{"formula": "rhombohedral thallium lead iodide", "sg": "R-3", "xc": "DFT (r2SCAN)", "ΔHf [eV per atom]": -0.9}
{"formula": "Ca2Zn5O7", "sg": "R3m", "xc": "DFT (PBEsol)", "cell volume per atom [A^3/atom]": 13}